Simulation summary

Formula  Symmetry  Method  Result
triclinic Nd$_5$Co$_2$O$_{12}$  P1  r2SCAN+U  nearest neighbours (Co–O) 1.80 Å; nearest neighbours (Nd–O) 2.35 Å
tetragonal ordered Mg$_{0.8}$Zn$_{0.2}$Rh  P4/mmm  DFT (r2SCAN)  nearest neighbours (Rh–Zn) 2.60 Å; nearest neighbours (Mg–Rh) 2.67 Å
tetragonal ScZrCr$_4$  I$\bar{4}$m2  DFT (r2SCAN)  nearest neighbours (Cr–Cr) 2.59 Å; nearest neighbours (Zr–Cr) 2.93 Å; nearest neighbours (Sc–Cr) 2.94 Å
BaIrPdIn2  P4/nmm  DFT (r2SCAN)  nearest neighbours (Ir–In) 2.68 Å; nearest neighbours (Pd–In) 2.71 Å; nearest neighbours (Ba–Pd) 3.51 Å
triclinic C$_{14}$H$_{13}$N$_4$O$_6$V  P$\bar{1}$  r2SCAN+rVV10  nearest neighbours (C–H) 1.08 Å; nearest neighbours (O–N) 1.23 Å; nearest neighbours (C–N) 1.30 Å; nearest neighbours (C–O) 1.31 Å; nearest neighbours (C–C) 1.38 Å; nearest neighbours (V–O) 1.58 Å
orthorhombic Sc$_5$TaCo$_6$  Immm  DFT (r2SCAN)  nearest neighbours (Ta–Co) 2.61 Å; nearest neighbours (Sc–Co) 2.67 Å
triclinic C$_{12}$H$_{14}$N$_4$O$_6$Zn  P$\bar{1}$  r2SCAN+rVV10  nearest neighbours (O–H) 0.98 Å; nearest neighbours (C–H) 1.08 Å; nearest neighbours (C–O) 1.24 Å; nearest neighbours (C–N) 1.33 Å; nearest neighbours (Zn–N) 2.10 Å
VFe2Rh3  Cmmm  DFT (r2SCAN)  nearest neighbours (Fe–Rh) 2.57 Å; nearest neighbours (V–Rh) 2.58 Å